Computed values

At the r²SCAN+rVV10 level, orthorhombic Na5CsSe3 (space group No. 63) shows an atomic volume of 27.4 Å^3/atom.